Calculated properties

| formula | case | method | remark | result |
|---|---|---|---|---|
| wurtzite AlN with 16.7% La on the cation sublattice | (0001) film at +2% biaxial strain, one quasi-random Al40La8N48 cell, single domain | r²SCAN+rVV10 | not checked against measurements | elastic stiffness constant C11 263 GPa; elastic stiffness constant C12 110 GPa; elastic stiffness constant C13 100 GPa; elastic stiffness constant C33 280 GPa; elastic stiffness constant C44 85 GPa |
| solid Ti(C13H21)(Me)3 (C13H21 has SMILES CC(C)(C)c1cc[c-](C(C)(C)C)c1) | molecular crystal, space group P21/c, 4 formula units per primitive cell, hypothetical packing copied from the Hf analogue | PBE0-D4//rev-vdW-DF2 | the same calculation in rev-vdW-DF2 missed its lab check on differences between like compounds | magnitude of the static lattice energy (vibrations neglected) 79.1 kJ mol⁻¹; Δ_subH at 298 K (approximated by static Δ_subE − 2RT) 74.1 kJ mol⁻¹; D4 term of the sublimation energy excluding zero-point and thermal effects 94.0 kJ mol⁻¹ |